PdPtSr6 (space group Amm2) by r2SCAN+rVV10 → layer spacing in the crystal 7.01 Å, shortest contact between layers 4.32 Å
Ba2MoO5 (space group P1), (001) surface, ending in O over MoO, from the bulk band edges by r²SCAN → ionization potential 6.00 eV
corundum Al2O3, diffusion of the C_{O}-V_{O} complex, 2- charge state by CCSD(T) embedded in RPA+ (remark: At the highest saddle the closed shell isn't the lowest electronic state; this method missed its lab check) → migration barrier (in all three dimensions) 5.15 eV
Cu2CdSiSe2S2 (space group C2), (201) surface, ending in Cu over Se, from the bulk band edges by r²SCAN → electron affinity 4.09 eV
Ge2SeTe (space group Pm), Te-site N by r2SCAN+rVV10 with HSE06 band edges → transition level above valence band (0/-1) 0.00 eV, transition level below conduction band (0/-1) 0.20 eV
Cd4TeSeS2 (space group I-42m), (001) surface, ending in half a plane of Cd over 2 S, from the bulk band edges by r2SCAN+rVV10 → ionization potential 5.66 eV
(001)-oriented AsInPd5 surface (space group P4/mmm), terminated by a half-occupied layer of As over 2 Pd by r²SCAN → tensile surface stress averaged over directions 0.8 N/m
GaN, N-Sc pair (N_{i}–Sc_{Ga}) by HSE → binding energy (positive if they attract) (Fermi level at the valence band's top) 0.32 eV, binding energy (positive if they attract) (Fermi level at mid-gap) 0.37 eV, binding energy (positive if they attract) (Fermi level at the conduction band's bottom) 0.97 eV, binding energy (positive if they attract) (between neutral defects) 0.77 eV
orthorhombic CoO3Y, O-site N, 8d site (0.2, 0.55, 0.69) by HSE → transition level above valence band (0/-1) 2.15 eV, transition level below conduction band (0/-1) 1.02 eV
Al6Ge5 (space group R-3c), H at an interstitial site, in the growth environment that most promotes this defect by r2SCAN with HSE06 band edges → formation energy with Fermi level in mid gap 1.39 eV
(110)-oriented spinel Se4Y2Zn surface, terminated by a half-occupied layer of YSe2 over YZnSe2 by r2SCAN+rVV10 → filled surface states above valence top 0.36 eV, tensile surface stress averaged over directions -0.1 N/m
(10-10)-oriented hexagonal perovskite Ba3MgO9Sb2 surface, terminated by Ba2O2 (out of Ba2Sb2O2) over 2 O, 2 Sb (out of Ba2Sb2O2) and 4 O by r²SCAN → filled surface states above valence top 0.45 eV, empty surface states below conduction bottom 0.16 eV, tensile surface stress averaged over directions 1.7 N/m